We ran LAK on r2SCAN geometries on an O atom (bonded to 1 In and 2 Ga; to 1 In and 3 Ga without the defect; 2.89 Å from the defect) at interstitial H (charge +1; as a hydroxyl; nearest metals Zn at 2.5 Å, Ga at 2.7 Å, In at 2.8 Å, Zn at 2.9 Å and Zn at 3.0 Å) in amorphous InGaZnO₄ with a low mass density of 5.53 g cm⁻³ (remark: such values missed their lab check; a learned potential made the glass) and found that its C_Q(¹⁷O) is 3.86 MHz.
We ran LAK on r2SCAN geometries on an O atom (bonded to 1 Ga and 3 Zn; 2.75 Å from the defect) at interstitial H (charge -1; as H on metal; nearest metals Zn at 1.6 Å, Zn at 2.7 Å, Zn at 2.8 Å, Zn at 3.0 Å and Zn at 3.2 Å) in a-GaZnO (Ga:Zn = 1:5) (remark: such values missed their lab check; a learned potential made the glass; usually not the lowest form at this charge; includes a lasting rearrangement of the glass) and found that its C_Q(¹⁷O) is 2.22 MHz.